DFT results

crystal & case & method & remark & result \\
\hline
H$_2$O* dissociation to OH* + H* on Br/Mo(321) with 7.2 Br atoms/nm² & cell cross-section 1.11 nm^2 & harmonic transition-state theory on rev-vdW-DF2 & this method missed its lab check on clean surfaces' barriers; any barrier to entering the layer is left out & log10 of the reactive sticking coefficient at 300 °C, neglecting site blocking by the layer -0.8 \\
Ir(111) surface step (CH3)2NNH2(a) → CH3N(CH2)NH2(a) + H(a) (1.9 MeCp/nm² preadsorbed) & surface cell area 1.61 nm² & harmonic transition-state theory on RPBE//rev-vdW-DF2 & any barrier to entering the layer is left out; may be too fast, as any rise to the separated fragments isn't counted & log10 of the reactive sticking coefficient at 300 °C, neglecting site blocking by the layer -14.5 \\
splitting of Al(CH$_3$)$_2$Cl* into Al(CH$_3$)Cl* and CH$_3$* on the aluminum-terminated (110) face of Al$_3$Ti already carrying 15.0 adsorbed fluorine atoms per square nanometer & cell cross-section 1.4 nm^2 & harmonic transition-state theory on RPBE//rev-vdW-DF2 & the layer has a lower arrangement that the search missed; the barrier may be too high, as the path starts above the reactants' lowest state; the surface itself rearranges; the layer rearranges into a higher form than its reference, and a lower one may exist; may include a further rebuilding of the surface; may be too fast, as any rise to the separated fragments isn't counted & log10 of the reactive sticking coefficient at 300 °C, neglecting site blocking by the layer -17.1 \\
surface reaction MoO$_2$Cl$_2$* → MoO$_2$Cl* + Cl* over Si-terminated Mo$_3$Si(110) with a preadsorbed Cl density of 7.4 per nm² & cell cross-section 1.35 nm^2 & harmonic transition-state theory on optB88-vdW//rev-vdW-DF2 & the same calculation in rev-vdW-DF2 missed its lab check on clean surfaces' barriers; the barrier may be too high, as the path starts above the reactants' lowest state; the layer rearranges into a higher form than its reference, and a lower one may exist; the saddle is mainly another motion than the bond's breaking; may be too fast, as any rise to the separated fragments isn't counted & log10 of the reactive sticking coefficient at 300 °C, neglecting site blocking by the layer -11.9 \\
reaction Si2Cl6* → 2 SiCl3* on Si-terminated tetragonal MoSi2(112) precovered with 2.4 (CH3)3CN per nm² & cell cross-section 1.65 nm^2 & harmonic transition-state theory on RPBE//rev-vdW-DF2 & only an estimate, as no saddle converged; may be too fast, as any rise to the separated fragments isn't counted & log10 of the reactive sticking coefficient at 300 °C, neglecting site blocking by the layer -26.6 \\
the reaction Si3H8* → SiH3SiH2* + SiH3* on Ni-terminated δ-Ni2Si(100) (axes b < a < c) precovered with 5.7 Cl per nm² & 1.05 nm² cell & harmonic transition-state theory on r2SCAN+rVV10//rev-vdW-DF2 & the same calculation in rev-vdW-DF2 missed its lab check on clean surfaces' barriers; only an estimate, as no saddle converged & log10 of the reactive sticking coefficient at 300 °C, neglecting site blocking by the layer 0.0 \\
H$_2$O* scission to OH* + H* on Si-terminated IrSi (011) (axis convention b < a < c) precovered by 15.3 Si nm⁻² & cell cross-section 1.57 nm^2 & harmonic transition-state theory on r2SCAN+rVV10//rev-vdW-DF2 & the same calculation in rev-vdW-DF2 missed its lab check on clean surfaces' barriers; the layer is metastable & log10 of the fraction of gas-phase collisions with the surface that lead to reaction at 300 °C 0.0 \\
the reaction Al(EtCp)(CH3)2* → Al(EtCp)(CH3)* + CH3* on Al-terminated Ni2Al3(10-11) & - & harmonic transition-state theory on optB88-vdW//rev-vdW-DF2 & the same calculation in rev-vdW-DF2 missed its lab check on barriers; the saddle has no imaginary mode on a rigid slab; the saddle is mainly another motion than the bond's breaking; further bonds break past the saddle & log10 of the fraction of gas-phase collisions with the surface that lead to reaction at 300 °C 0.0 \\
AlI$_3$* dissociating to AlI$_2$* + I* on Al/Ni-terminated NiAl(110) at 1.2 iPr-dad/nm² & 1.64 nm² cell, iPr-dad: 1,4-diisopropyl-1,4-diazabutadiene & harmonic transition-state theory on r2SCAN+rVV10//rev-vdW-DF2 & the same calculation in rev-vdW-DF2 missed its lab check on clean surfaces' barriers; an earlier saddle may be higher; may be too fast, as any rise to the separated fragments isn't counted & log10 of the reactive sticking coefficient at 300 °C, neglecting site blocking by the layer 0.0 \\
SiH$_2$Cl$_2$* → SiH$_2$Cl* + Cl* on Ru/Si-terminated CsCl-type RuSi(110) with 12.3 O/nm² preadsorbed & cell cross-section 0.97 nm^2 & harmonic transition-state theory on r2SCAN+rVV10//rev-vdW-DF2 & the same calculation in rev-vdW-DF2 missed its lab check on clean surfaces' barriers; the layer has a lower arrangement that the search missed; the surface itself rearranges; the layer rearranges into a higher form than its reference, and a lower one may exist; the search may have missed a lower arrangement of the layer; may include a further rebuilding of the surface; only an estimate, as no saddle converged & log10 of the reactive sticking coefficient at 300 °C, neglecting site blocking by the layer -16.7 \\
NH$_3$* → NH$_2$* + H* on acac-precovered Rh(211) (1.7 acac/nm²) & 1.78 nm² cell, acac: acetylacetonate & harmonic transition-state theory on r2SCAN+rVV10//rev-vdW-DF2 & the same calculation in rev-vdW-DF2 missed its lab check on clean surfaces' barriers; any barrier to entering the layer is left out; the slab's lower magnetic state isn't used & log10 of the reactive sticking coefficient at 300 °C, neglecting site blocking by the layer 0.0 \\
reaction Pt(CH3)3(Cp)* → Pt(cyclo[CCHCHCHCH])(CH3)3* + H* on Si-terminated PtSi(011) (axes b < a < c) precovered with 3.8 CH3 per nm² & cell cross-section 1.58 nm^2 & harmonic transition-state theory on RPBE//rev-vdW-DF2 & may be too fast, as any rise to the separated fragments isn't counted & log10 of the reactive sticking coefficient at 300 °C, neglecting site blocking by the layer -17.9 \\
decomposition of Co(CH$_2$CHCH$_2$)(CO)$_3$* to Co(CH$_2$CHCH)(CO)$_3$* + H* over Co/Si-terminated CoSi(100) in the presence of coadsorbed N(CH$_3$)$_2$ (2.6 nm⁻²) & cell cross-section 1.56 nm^2 & harmonic transition-state theory on r2SCAN+rVV10//rev-vdW-DF2 & the same calculation in rev-vdW-DF2 missed its lab check on clean surfaces' barriers; the slab's lower magnetic state isn't used; may be too fast, as any rise to the separated fragments isn't counted & log10 of the reactive sticking coefficient at 300 °C, neglecting site blocking by the layer 0.0 \\
reaction Ru(cymene)(chd)* → Ru(cymene)* + chd* on Ru(0001) precovered with 5.0 O per nm² & 1.59 nm² cell, chd: 1,3-cyclohexadiene, cymene: p-cymene & harmonic transition-state theory on rev-vdW-DF2 & this method missed its lab check on clean surfaces' barriers; the barrier may be too high, as the path starts above the reactants' lowest state; the path may rise further; any barrier to entering the layer is left out; only an estimate, as no saddle converged; may be too fast, as any rise to the separated fragments isn't counted & log10 of the reactive sticking coefficient at 300 °C, neglecting site blocking by the layer -3.8 \\
decomposition of SiH$_2$Cl$_2$* to SiH$_2$Cl* + Cl* over silicon-terminated tetragonal WSi$_2$(112) with preadsorbed oxygen (12.9 atoms/nm²) & cell cross-section 1.24 nm^2 & harmonic transition-state theory on optB88-vdW//rev-vdW-DF2 & the same calculation in rev-vdW-DF2 missed its lab check on clean surfaces' barriers; the barrier may be too high, as the path starts above the reactants' lowest state; the surface itself rearranges; the layer rearranges into a higher form than its reference, and a lower one may exist; may include a further rebuilding of the surface & log10 of the reactive sticking coefficient at 300 °C, neglecting site blocking by the layer -22.6 \\
reaction Sc(Me-amd)Cp2* → Sc(Me-amd)(Cp)* + (Cp)* on Al/Sc-terminated Al3Sc(111) precovered with 3.4 C2H5 per nm² & 2.03 nm² cell, Me-amd: N,N'-dimethylacetamidinate & harmonic transition-state theory on RPBE//rev-vdW-DF2 & any barrier to entering the layer is left out; may be too fast, as any rise to the separated fragments isn't counted & log10 of the reactive sticking coefficient at 300 °C, neglecting site blocking by the layer -34.2 \\
the reaction HF* → F* + H* on Si-terminated NbSi2(10-12) precovered with 16.3 F per nm² & 1.53 nm² cell & harmonic transition-state theory on RPBE//rev-vdW-DF2 & the layer has a lower arrangement that the search missed; the barrier may be too high, as the path starts above the reactants' lowest state; the surface itself rearranges; the layer rearranges into a higher form than its reference, and a lower one may exist; may include a further rebuilding of the surface & log10 of the reactive sticking coefficient at 300 °C, neglecting site blocking by the layer -16.7 \\
reaction RhF6* → RhF5* + F* on Si-terminated MnP-type RhSi(011) (axes b < a < c) precovered with 7.6 CH3 per nm² & cell cross-section 1.58 nm^2 & harmonic transition-state theory on rev-vdW-DF2 & this method missed its lab check on clean surfaces' barriers; the layer rearranges into a higher form than its reference, and a lower one may exist; the search may have missed a lower arrangement of the layer; any barrier to entering the layer is left out; may be too fast, as any rise to the separated fragments isn't counted & log10 of the reactive sticking coefficient at 300 °C, neglecting site blocking by the layer 0.0 \\
reaction Al(CH3CH(CH2)CH3)3* → Al(CH3CH(CH2)CH3)2* + CH3CH(CH2)CH3* on Al-terminated RuAl(100) precovered with 1.9 CH3CH(CH2)CH3 per nm² & cell cross-section 1.61 nm^2 & harmonic transition-state theory on r2SCAN+rVV10//rev-vdW-DF2 & the same calculation in rev-vdW-DF2 missed its lab check on clean surfaces' barriers; any barrier to entering the layer is left out; may be too fast, as any rise to the separated fragments isn't counted & log10 of the reactive sticking coefficient at 300 °C, neglecting site blocking by the layer -0.3 \\
the reaction SiHCl3* → SiHCl2* + Cl* on Si-terminated TaSi2(10-12) precovered with 7.9 CH3O per nm² & 1.53 nm² cell & harmonic transition-state theory on optB88-vdW//rev-vdW-DF2 & the same calculation in rev-vdW-DF2 missed its lab check on clean surfaces' barriers; the layer has a lower arrangement that the search missed; the surface itself rearranges; counts from the reactant's rearranged layer; the top may be too high, as its layer is in a higher form than the reactant's; the search may have missed a lower arrangement of the layer; may include a further rebuilding of the surface; the barrier may be too low, as DFT didn't follow the whole path & log10 of the reactive sticking coefficient at 300 °C, neglecting site blocking by the layer -4.5 \\
reaction SiH3N(CH3)2* → N(CH3)2* + SiH3* on Ni/Si-terminated NiSi(111) precovered with 1.9 (EtCp) per nm² & cell cross-section 1.54 nm^2 & harmonic transition-state theory on optB88-vdW//rev-vdW-DF2 & the same calculation in rev-vdW-DF2 missed its lab check on clean surfaces' barriers; any barrier to entering the layer is left out; may be too fast, as any rise to the separated fragments isn't counted & log10 of the reactive sticking coefficient at 300 °C, neglecting site blocking by the layer -1.7 \\
reaction Cu(P(CH3)3)(Cp)* → Cu(P(CH3)3)* + (Cp)* on Al-terminated θ-CuAl2(001) precovered with 21.9 Cu per nm² & cell cross-section 1.83 nm^2 & harmonic transition-state theory on RPBE//rev-vdW-DF2 & the layer has a lower arrangement that the search missed; the saddle has no imaginary mode on a rigid slab; the layer is metastable; may be too fast, as any rise to the separated fragments isn't counted & log10 of the fraction of gas-phase collisions with the surface that lead to reaction at 300 °C -0.1 \\
splitting of Co(CH$_2$CHCH$_2$)(CO)$_3$* into Co(CH$_2$CHCH$_2$)(CO)$_2$* and CO* on the silicon-terminated (111) face of CoSi$_2$ already carrying 8.1 adsorbed hydrogen atoms per square nanometer & cell cross-section 1.49 nm^2 & harmonic transition-state theory on RPBE//rev-vdW-DF2 & the layer has a lower arrangement that the search missed; any barrier to entering the layer is left out; may be too fast, as any rise to the separated fragments isn't counted & log10 of the reactive sticking coefficient at 300 °C, neglecting site blocking by the layer -12.1 \\
reaction AlH3(N(CH3)3)* → AlH3* + N(CH3)3* on Al-terminated γ-TiAl(110) precovered with 3.7 CH3CH(CH3)O per nm² & cell cross-section 1.37 nm^2 & harmonic transition-state theory on r2SCAN+rVV10//rev-vdW-DF2 & the same calculation in rev-vdW-DF2 missed its lab check on clean surfaces' barriers; the layer rearranges into a higher form than its reference, and a lower one may exist; the search may have missed a lower arrangement of the layer; the barrier may be far too high, as the top wasn't joined to the reactant; no saddle, as the path falls straight to the products; the slab's lower magnetic state isn't used; may be too fast, as any rise to the separated fragments isn't counted & log10 of the reactive sticking coefficient at 300 °C, neglecting site blocking by the layer -5.2 \\
the reaction TaI5* → TaI4* + I* on Al-terminated Al3Ta(110) precovered with 3.6 CH3CH(CH2)CH3 per nm² & 1.4 nm² cell & harmonic transition-state theory on RPBE//rev-vdW-DF2 & the layer rearranges into a higher form than its reference, and a lower one may exist; any barrier to entering the layer is left out; may be too fast, as any rise to the separated fragments isn't counted & log10 of the reactive sticking coefficient at 300 °C, neglecting site blocking by the layer -19.0 \\